Calculated properties

With rev-vdW-DF2, we obtain for hexagonal Al2SeS [P-6m2] an electron effective mass m* of 0.74 mₑ.